First-principles data

crystal & system & theory & remark & result \\
\hline
Si DB backed by three Si atoms near the Si(001)/HfSiO$_4$ interface & 0.6 Å into the Si from interface 1, the upper (001) face of Si against HfSiO4, total charge 0, reaction: Si-H → H in one of that atom's back bonds & HSE06 & one path at one site in one model; this method missed its lab check & barrier for the forward reaction 1.77 eV; reverse barrier 0.15 eV; energy of the final state relative to the initial state 1.63 eV \\
(Ga2Al)≡N• dangling bond near the Si$_3$N$_4$/polar Al$_{0.25}$Ga$_{0.75}$N interfaces & 0.8 Å into the Al0.25Ga0.75N from interface 2, the N face, (000-1), of Al0.25Ga0.75N against Si3N4, total charge 0, reaction: N-H + H′2 → N-H′ + HH′ & r²SCAN+rVV10 & one path at one site in one model; more than one step, with one saddle converged; not checked against measurements & barrier for the forward reaction 1.75 eV; reverse barrier 1.75 eV \\
•As(Ga2As) dangling bond near the Al$_2$O$_3$/GaAs(001) interface with As termination & 1.6 Å into the GaAs from interface 2, the lower As-terminated (001) face of GaAs against Al2O3, total charge +1, reaction: As-H + H in a bond of the channel → bare As + H2 & HISS & one path at one site in one model; a route with other bond changes is lower; the bonds that change differ from those named; an end point may not be fully relaxed; not checked against measurements & barrier for the forward reaction 2.41 eV; reverse barrier 0.95 eV \\
O vacancy near the polar 4H-SiC/SiO$_2$ interfaces (model 4) & 3.3 Å into the amorphous SiO2 from interface 1, the Si face, (0001), of 4H-SiC against SiO2, total charge 0, reaction: Si-Si + a free H atom → Si• + H-Si, or a bridge of H & RPBE & one path at one site in one model; may include a change elsewhere in the stack; a doubtful saddle; no saddle lies above both ends; not checked against measurements & barrier for the forward reaction 0.00 eV; reverse barrier 1.70 eV \\
a Ge dangling bond (backed by two Si and one Ge) near the interface of SiO2 on relaxed Si0.5Ge0.5(001) & 0.5 Å into the Si0.5Ge0.5 from interface 2, total charge 0, reaction: Ge-H → bare Ge + H on a nearby anion & HISS & one path at one site in one model; the same calculation in HSE06 missed its lab check & barrier for the forward reaction 2.11 eV; reverse barrier 0.07 eV; energy of the final state relative to the initial state 2.04 eV \\
regular Hf-O bond near the interface of orthorhombic HfO$_2$(100) on amorphous SiO$_2$ & 0.6 Å into the orthorhombic HfO2 from interface 1, total charge 0, reaction: Hf-O + H2 → Hf-H + H-O & r2SCAN & one path at one site in one model; not checked against measurements & barrier for the forward reaction 1.68 eV; reverse barrier 0.83 eV; energy of the final state relative to the initial state 0.85 eV \\
vacant O site near the boundary between non-crystalline Hf$_{0.5}$Zr$_{0.5}$O$_2$ and non-crystalline SiO$_2$ & 0.3 Å into the amorphous Hf0.5Zr0.5O2 from interface 1, total charge +2, reaction: H in the O vacancy + H on a nearby anion → the vacancy + H2 & HISS & one path at one site in one model; may include a change elsewhere in the stack; not checked against measurements & barrier for the forward reaction 2.20 eV; reverse barrier 1.73 eV; energy of the final state relative to the initial state 0.46 eV \\
SiO$_2$ on strained Si$_{0.75}$Ge$_{0.25}$(110), lattice-matched in-plane to Si & Si dangling bond (backed by three Si, a centre of the Pb family) near the interface, 0.7 Å into the Si0.75Ge0.25 from interface 2, total charge 0, reaction: Si-H + H2O → Si-OH + H2 & r²SCAN+rVV10 & one path at one site in one model; the bonds that change differ from those named; the reactants have a lower arrangement; not checked against measurements & barrier for the forward reaction 1.22 eV \\
an O vacancy near the interface of SiO2 on Si(001) (model 2) & 1.4 Å into the Si from interface 1, total charge 0, reaction: Si-Si + HCl → Si-Cl + H-Si & r2SCAN & one path at one site in one model; may include a change elsewhere in the stack; not checked against measurements & barrier for the forward reaction 1.34 eV; reverse barrier 1.36 eV; energy of the final state relative to the initial state -0.02 eV \\
Si DB backed by three Si atoms near the Si(001)/Al$_2$O$_3$ interface & 0.5 Å into the Si from interface 2, the lower (001) face of Si against Al2O3, total charge 0, reaction: Si-H + HF → Si-F + H2 & r2SCAN & one path at one site in one model; not checked against measurements & barrier for the forward reaction 1.30 eV; reverse barrier 1.83 eV; energy of the final state relative to the initial state -0.54 eV \\
Ga dangling bond back-bonded to three As atoms near the Al$_2$O$_3$/In$_{0.5}$Ga$_{0.5}$As(110) interface & 1.2 Å into the In0.5Ga0.5As from interface 1, the upper (110) face of In0.5Ga0.5As against Al2O3, total charge 0, reaction: Ga• + H2O → Ga-OH + H & HSE06 & one path at one site in one model; the released atom ends up bonded, not free; a carrier stays in the bands, so the reacting atoms have another charge; not checked against measurements & barrier for the forward reaction 0.33 eV; reverse barrier 1.10 eV; energy of the final state relative to the initial state -0.77 eV \\
O vacancy near the amorphous SiO$_2$/β-Ga$_2$O$_3$($\bar{2}$01) interface & 2.9 Å into the β-Ga2O3 from interface 1, total charge 0, reaction: the O vacancy + H2 → 2 H on its cations & r²SCAN+rVV10 & one path at one site in one model; not checked against measurements & barrier for the forward reaction 0.38 eV; reverse barrier 1.40 eV; energy of the final state relative to the initial state -1.02 eV \\